DFT results

K3Sc(BO3)2 in P-3m1; r²SCAN shifted to the HSE06 gap; long-wavelength refractive index: 1.65; optical dielectric constant: 2.72; n(589 nm): 1.67; optical birefringence (λ → ∞): 0.049; birefringence at 589 nm: 0.052; reciprocal dispersive power: 49
C12H20N2O5 in P-1; r²SCAN+rVV10 shifted to the HSE06 gap; long-wavelength refractive index: 1.82; optical dielectric constant: 3.33; n(589 nm): 2.00; optical birefringence (λ → ∞): 0.579; birefringence at 589 nm: 0.872; absorption threshold for vertical transitions at α = 1 μm⁻¹: 2.39 eV
CsNaMg2Bi2 in P4mm; r²SCAN shifted to the HSE06 gap+SOC; long-wavelength refractive index: 3.35; optical dielectric constant: 11.2; n(589 nm): 3.56; optical birefringence (λ → ∞): 0.431; birefringence at 589 nm: 0.097; absorption threshold for vertical transitions at α = 1 μm⁻¹: 0.41 eV
La2AgP2O in C2/m; r²SCAN shifted to the HSE06 gap; long-wavelength refractive index: 3.36; optical dielectric constant: 11.3; n(589 nm): 3.86; optical birefringence (λ → ∞): 0.497; birefringence at 589 nm: 0.226; absorption threshold for vertical transitions at α = 1 μm⁻¹: 0.98 eV